AgAuCd$_{2}$ (No. 225) was studied in DFT-r2SCAN, where its unscreened Drude plasma frequency ħω_p equals 8.81 eV, its −ε$_{1}$/ε$_{2}$ at 633 nm equals 0.63, its α$_{s}$ (opaque sample) equals 19 %, its fraction of daylight transmitted by a 10-nm-thick film equals 27 % and its mean ε2 over 800–2500 nm (interband only, no Drude term) equals 16.
Sr$_{2}$SnBi$_{4}$ (No. 139) was studied in r²SCAN+rVV10, where its unscreened Drude plasma frequency ħω_p equals 6.12 eV, its lowest of the three principal unscreened plasma energies equals 4.03 eV, its lowest volume plasmon energy E$_{p}$ equals 11.70 eV, its −ε$_{1}$/ε$_{2}$ at 633 nm equals 1.7, its α$_{s}$ (opaque sample) equals 23 % and its fraction of daylight transmitted by a 10-nm-thick film equals 38 %.
Mg$_{12}$Ga$_{6}$Sn (No. 148) was studied in DFT-r2SCAN, where its unscreened Drude plasma frequency ħω_p equals 5.07 eV, its lowest volume plasmon energy E$_{p}$ equals 12.64 eV, its −ε$_{1}$/ε$_{2}$ at 633 nm equals 1.3, its α$_{s}$ (opaque sample) equals 17 %, its fraction of daylight transmitted by a 10-nm-thick film equals 13 % and its spectral extent of optical hyperbolicity equals 0.00 eV.
Ni$_{6}$Zn$_{2}$CN (No. 123) was studied in DFT-r2SCAN, where its unscreened Drude plasma frequency ħω_p equals 3.23 eV, its lowest of the three principal unscreened plasma energies equals 2.92 eV, its lowest volume plasmon energy E$_{p}$ equals 15.97 eV, its α$_{s}$ (opaque sample) equals 48 %, its fraction of daylight transmitted by a 10-nm-thick film equals 33 % and its spectral extent of optical hyperbolicity equals 0.00 eV.
SrLaAu$_{2}$ (No. 225) was studied in DFT-r2SCAN, where its unscreened Drude plasma frequency ħω_p equals 4.99 eV, its lowest volume plasmon energy E$_{p}$ equals 9.32 eV, its −ε$_{1}$/ε$_{2}$ at 633 nm equals 1.1, its α$_{s}$ (opaque sample) equals 39 %, its fraction of daylight transmitted by a 10-nm-thick film equals 56 % and its mean ε2 over 800–2500 nm (interband only, no Drude term) equals 24.
Within DFT-r2SCAN, CaCdPb (No. 189) is found to have an unscreened Drude plasma frequency ħω_p of 2.11 eV, a lowest of the three principal unscreened plasma energies of 1.99 eV, a lowest volume plasmon energy E$_{p}$ of 10.64 eV, a −ε$_{1}$/ε$_{2}$ at 633 nm of 0.04, an α$_{s}$ (opaque sample) of 42 % and a fraction of daylight transmitted by a 10-nm-thick film of 16 %.
Within DFT-r2SCAN, Ba$_{2}$Ag$_{3}$Zn (No. 69) is found to have an unscreened Drude plasma frequency ħω_p of 3.84 eV, a lowest of the three principal unscreened plasma energies of 3.03 eV, a lowest volume plasmon energy E$_{p}$ of 7.49 eV, a −ε$_{1}$/ε$_{2}$ at 633 nm of 0.82, an α$_{s}$ (opaque sample) of 37 % and a fraction of daylight transmitted by a 10-nm-thick film of 40 %.
NbFeRhPt (Pmmm) was studied in DFT-r2SCAN, where its unscreened Drude plasma frequency ħω_p equals 4.42 eV, its lowest of the three principal unscreened plasma energies equals 4.30 eV, its lowest volume plasmon energy E$_{p}$ equals 12.57 eV, its α$_{s}$ (opaque sample) equals 39 %, its fraction of daylight transmitted by a 10-nm-thick film equals 9 % and its spectral extent of optical hyperbolicity equals 0.00 eV.
TiTa$_{2}$Al$_{2}$ (No. 127) was studied in DFT-r2SCAN, where its unscreened Drude plasma frequency ħω_p equals 3.94 eV, its lowest of the three principal unscreened plasma energies equals 2.63 eV, its lowest volume plasmon energy E$_{p}$ equals 18.57 eV, its α$_{s}$ (opaque sample) equals 48 %, its fraction of daylight transmitted by a 10-nm-thick film equals 28 % and its spectral extent of optical hyperbolicity equals 0.00 eV.
LaMgPt$_{2}$Zn$_{2}$ (No. 164) was studied in DFT-r2SCAN, where its unscreened Drude plasma frequency ħω_p equals 4.81 eV, its lowest of the three principal unscreened plasma energies equals 3.68 eV, its lowest volume plasmon energy E$_{p}$ equals 13.11 eV, its −ε$_{1}$/ε$_{2}$ at 633 nm equals 0.38, its α$_{s}$ (opaque sample) equals 38 % and its fraction of daylight transmitted by a 10-nm-thick film equals 30 %.
Within r²SCAN+U, CaMn7O12 (Im-3) is found to have an unscreened Drude plasma frequency ħω_p of 2.86 eV, a lowest volume plasmon energy E$_{p}$ of 9.94 eV, an α$_{s}$ (opaque sample) of 71 %, a fraction of daylight transmitted by a 10-nm-thick film of 76 % and a mean ε2 over 800–2500 nm (interband only, no Drude term) of 6.6.
Within DFT-r2SCAN, SrZn$_{2}$GaSn (No. 107) is found to have an unscreened Drude plasma frequency ħω_p of 4.83 eV, a lowest of the three principal unscreened plasma energies of 3.64 eV, a lowest volume plasmon energy E$_{p}$ of 12.45 eV, an α$_{s}$ (opaque sample) of 44 %, a fraction of daylight transmitted by a 10-nm-thick film of 19 % and a spectral extent of optical hyperbolicity of 0.01 eV.